Within r2SCAN, GaAlIn2PAs3 (Pmm2) is found to have an excess enthalpy over a mechanical mixture of Pmm2 GaAl3PAs3 and Pmm2 GaIn3PAs3 of 10.17 meV/atom. InAl2GaPAs3 (Pm, #6) was studied in r2SCAN-L, where its excess enthalpy over a mechanical mixture of Pmm2 GaAl3PAs3 and Pmm2 GaIn3PAs3 equals 6.691 meV/atom.